crystal  symmetry  method  lowest zone-center optical phonon frequency (negative if imaginary) [cm^-1]
PbZrSn$_{2}$O$_{6}$  P4mm, tetragonal  MACE-MPA-0 (machine-learned potential)  -122.0